formula & symmetry & case & theory & remark & result \\
\hline
MgMn$_{2}$F$_{6}$(0001) slab & #148 & 20.3-Å-thick slab & r²SCAN & - & mean nearest-neighbour (NN) spacing 1.989 Å; minimum nearest-neighbour distance 1.892 Å \\
Rb$_{2}$Na$_{3}$Br$_{5}$(0 1 0) slab & #12 & 4.5-Å-thick slab & HSE06 & - & mean nearest-neighbour (NN) spacing 2.931 Å; z$_{max}$ − z$_{min}$ of the slab's atomic positions 3.346 Å; minimum nearest-neighbour distance 2.806 Å \\
GaGe$_{2}$Sb(1 1 0) slab & #122 & 8.4-Å-thick slab & r²SCAN & - & mean nearest-neighbour (NN) spacing 2.510 Å; z$_{max}$ − z$_{min}$ of the slab's atomic positions 7.142 Å; minimum nearest-neighbour distance 2.431 Å \\
TaVMo & - & (100) film, thickness t ≈ 8 Å (ordered-cell indices), Ti substitution at the outermost V sites & PBEsol & - & mean nearest-neighbour (NN) spacing 2.595 Å; vertical distance between the top and bottom atoms 6.179 Å; distance from a substituted site to the nearest host atom in the film 2.639 Å \\
TiRuAgAl & I-4m2 & (100) surface, 7.5 Å film & r²SCAN & - & mean nearest-neighbour (NN) spacing 2.539 Å; z$_{max}$ − z$_{min}$ of the slab's atomic positions 6.048 Å; minimum nearest-neighbour distance 2.407 Å \\
SnGeTe$_{2}$ & #26 & sheet, 2L & r2SCAN+rVV10 & doubtful: the cells may differ in a second way, such as a distortion that only some of them made, so their differences needn't come from the stated change & mean nearest-neighbour (NN) spacing 2.832 Å; vertical distance between the top and bottom atoms 9.299 Å; mean interlayer distance 6.280 Å \\
IrCo & I41/amd & (001) surface, 9.3 Å film & PBEsol & doubtful & mean nearest-neighbour (NN) spacing 2.521 Å; z$_{max}$ − z$_{min}$ of the slab's atomic positions 7.283 Å; minimum nearest-neighbour distance 2.500 Å \\
CdZnSeTe & Cc & (010) surface, 8.6 Å film & HSE06 & - & mean nearest-neighbour (NN) spacing 2.536 Å; z$_{max}$ − z$_{min}$ of the slab's atomic positions 7.193 Å; minimum nearest-neighbour distance 2.423 Å \\
Li$_{2}$AuSn$_{2}$(0 0 1) slab & #141 & 9.8-Å-thick slab & r²SCAN & - & mean nearest-neighbour (NN) spacing 2.725 Å; z$_{max}$ − z$_{min}$ of the slab's atomic positions 8.028 Å; minimum nearest-neighbour distance 2.696 Å \\
TaRuCoZn(1 1 0) slab & #216 & 8.5-Å-thick slab & r²SCAN & - & mean nearest-neighbour (NN) spacing 2.498 Å; z$_{max}$ − z$_{min}$ of the slab's atomic positions 6.853 Å; minimum nearest-neighbour distance 2.460 Å \\
BaNiGa$_{2}$(10$\bar{1}$0) slab & #166 & 6.0-Å-thick slab & r²SCAN & - & mean nearest-neighbour (NN) spacing 2.592 Å; z$_{max}$ − z$_{min}$ of the slab's atomic positions 4.959 Å; minimum nearest-neighbour distance 2.237 Å \\
Ni$_{3}$Sn$_{2}$(10$\bar{1}$1) slab & #166 & 13.2-Å-thick slab & r²SCAN & - & mean nearest-neighbour (NN) spacing 2.506 Å; z$_{max}$ − z$_{min}$ of the slab's atomic positions 12.25 Å; minimum nearest-neighbour distance 2.371 Å \\
Na$_{3}$TaS$_{4}$(1 0 0) slab & #121 & 15.4-Å-thick slab & HSE06 & - & mean nearest-neighbour (NN) spacing 2.431 Å; z$_{max}$ − z$_{min}$ of the slab's atomic positions 14.97 Å; minimum nearest-neighbour distance 2.239 Å \\
HgZnSe$_{2}$(1 0 0) slab & #33 & 7.2-Å-thick slab & HSE06 & - & mean nearest-neighbour (NN) spacing 2.452 Å; z$_{max}$ − z$_{min}$ of the slab's atomic positions 5.407 Å; minimum nearest-neighbour distance 2.360 Å \\
Mn$_{2}$Ag$_{2}$AlS$_{6}$(1 1 0) slab & #12 & 9.7-Å-thick slab & PBEsol & - & mean nearest-neighbour (NN) spacing 2.259 Å; z$_{max}$ − z$_{min}$ of the slab's atomic positions 8.988 Å; minimum nearest-neighbour distance 2.146 Å \\
La$_{2}$Ni$_{4}$P$_{3}$(1 0 0) slab & #119 & 7.9-Å-thick slab & r²SCAN & - & mean nearest-neighbour (NN) spacing 2.398 Å; z$_{max}$ − z$_{min}$ of the slab's atomic positions 6.124 Å; minimum nearest-neighbour distance 2.205 Å \\